When MgAl2Ge3 (space group I41/amd) is calculated with r2SCAN, the crystallographic density D$_x$ is 4.61 g/cm^3, the energy relative to competing phases is 298 meV per atom, the cohesive energy E$_c$ is 3.23 eV/atom and the density of states at the Fermi level is 0.37 per eV per atom.
Measurements on ThSe2 (Pnma) find a density of 8.5 g/cm³. We ran r²SCAN+rVV10 on orthorhombic ThSe$_2$ (space group Pnma, No. 62) and found that its crystallographic density D$_x$ is 8.48 g/cm^3, its energy relative to competing phases is -91 meV per atom and its cohesive energy E$_c$ is 5.96 eV/atom.
We ran r2SCAN on orthorhombic LiPdIn$_4$ (space group Pmma, No. 51) and found that its crystallographic density D$_x$ is 7.07 g/cm^3, its energy relative to competing phases is 53 meV per atom, its cohesive energy E$_c$ is 2.88 eV/atom and its density of states at the Fermi level is 0.18 per eV per atom.
When tetragonal NaLiS (space group P4/nmm, No. 129) is calculated with r2SCAN, the crystallographic density D$_x$ is 1.97 g/cm^3, the energy relative to competing phases is -10 meV per atom and the cohesive energy E$_c$ is 3.27 eV/atom.
We ran r2SCAN on YSnSbO6 (space group P321) and found that its crystallographic density D$_x$ is 6.28 g/cm^3, its energy relative to competing phases is 113 meV per atom and its cohesive energy E$_c$ is 5.26 eV/atom.
Experimentally, TlH2PO4 (monoclinic, P21/c) has a density of 4.726 g/cm³. When orthorhombic TlH$_2$PO$_4$ (space group Pca2$_1$, No. 29) is calculated with r²SCAN+rVV10, the crystallographic density D$_x$ is 4.93 g/cm^3, the energy relative to competing phases is -13 meV per atom and the cohesive energy E$_c$ is 4.43 eV/atom.
We ran r²SCAN+D4 on RhTe3 (space group Pnnm) and found that its crystallographic density D$_x$ is 7.63 g/cm^3, its energy relative to competing phases is 38 meV per atom and its density of states at the Fermi level is 0.50 per eV per atom.
When monoclinic NaHSe (space group P2$_1$/m, No. 11) is calculated with rev-vdW-DF2, the crystallographic density D$_x$ is 2.96 g/cm^3 and the energy relative to competing phases is -14 meV per atom.
We ran r²SCAN+rVV10 on rhombohedral PtRhTe$_2$ (space group R3m, No. 160) and found that its crystallographic density D$_x$ is 10.21 g/cm^3, its energy relative to competing phases is 108 meV per atom, its cohesive energy E$_c$ is 4.51 eV/atom and its density of states at the Fermi level is 0.54 per eV per atom.
We ran r²SCAN+rVV10 on tetragonal Rb$_2$TeI$_2$Br$_4$ (space group I4/m, No. 87) and found that its crystallographic density D$_x$ is 4.35 g/cm^3, its energy relative to competing phases is 4 meV per atom and its cohesive energy E$_c$ is 2.53 eV/atom.
We ran r2SCAN on tetragonal Ni$_2$PtCuN (space group P4/mmm, No. 123) and found that its crystallographic density D$_x$ is 11.85 g/cm^3, its energy relative to competing phases is 95 meV per atom, its cohesive energy E$_c$ is 4.73 eV/atom and its density of states at the Fermi level is 0.60 per eV per atom.
When KGe5As3P4 (space group Pmc21) is calculated with r²SCAN+rVV10, the crystallographic density D$_x$ is 3.51 g/cm^3 and the cohesive energy E$_c$ is 3.57 eV/atom.